DFT results

KGeSb (P3m1) by MACE-MPA-0 (machine-learned potential) => isotropic shear modulus μ (Hill approximation) 13.14 GPa, Young's modulus (Voigt–Reuss–Hill average) 34.13 GPa, c11 55.51 GPa, c12 16.98 GPa, c13 19.38 GPa, c33 36.43 GPa
trigonal ordered Sn0.25Ge1.75C (P3m1, no. 156) by PET-MAD-S 1.6 (machine-learned potential) => isotropic shear modulus μ (Hill approximation) 73.13 GPa, Young's modulus (Voigt–Reuss–Hill average) 180.7 GPa, c11 202.2 GPa, c12 60.11 GPa, c13 58.85 GPa, c33 271.8 GPa
orthorhombic SrAg2GeS4 (I222, no. 23) by PET-OMat-S (machine-learned potential) => isotropic shear modulus μ (Hill approximation) 15.05 GPa, Young's modulus (Voigt–Reuss–Hill average) 40.02 GPa, Poisson's ratio from the Hill-averaged bulk and shear moduli 0.330, longitudinal sound velocity vl (polycrystalline) 3.627 km s⁻¹, isotropic aggregate VS 1.827 km s⁻¹, θD^el 213.8 K
rhombohedral NaNiCl3 (R-3, no. 148) by MACE-MPA-0 (machine-learned potential) => isotropic shear modulus μ (Hill approximation) 14.66 GPa, Young's modulus (Voigt–Reuss–Hill average) 38.06 GPa, c11 58.16 GPa, c12 25.62 GPa, c13 16.71 GPa, c33 50.39 GPa